Formula	Space group	Case	Functional	Calculated E_CBM − E_VBM of the bands used (negative for an overlap) [eV]
Cu3N	Pm-3m	temperature: 300, doping: 20	r²SCAN's bands with HSE06's correction to the gap (without spin-orbit coupling)	0.86
MgS2	Pa-3	temperature: 300, doping: 20	r²SCAN's bands with HSE06's correction to the gap (without spin-orbit coupling)	3.53
KAuTe	Cmcm	temperature: 600, doping: 20	r²SCAN's bands with HSE06's correction to the gap (without spin-orbit coupling)	1.54
K₂CdSn	Cmcm	temperature: 300, doping: 20	r²SCAN's bands with HSE06's correction to the gap (without spin-orbit coupling)	0.27
Si₅H₃Cl	P3	temperature: 300, doping: 20	r²SCAN's bands with HSE06+D3's correction to the gap (without spin-orbit coupling)	1.85
KBaP	F-43m	temperature: 300, doping: 20	r²SCAN's bands with HSE06's correction to the gap (without spin-orbit coupling)	1.80
Ba₂ZnCl₆	Fm-3m	temperature: 600, doping: 21	r²SCAN's bands with HSE06's correction to the gap (without spin-orbit coupling)	5.13
BeP₂N₄	I-4	temperature: 300, doping: 19	r²SCAN's bands with HSE06's correction to the gap (without spin-orbit coupling)	4.40
defect chalcopyrite ZnGa2S4	I-4	temperature: 300, doping: 19	r²SCAN's bands with HSE06's correction to the gap (without spin-orbit coupling)	3.50